## (100) ε-Cu15Si4 surface
r2SCAN results
workfunction: 4.65 eV